DFT results

PaAg2 (R-3m) was studied in r²SCAN+rVV10, where its magnetic moment equals 0.00 μB/atom.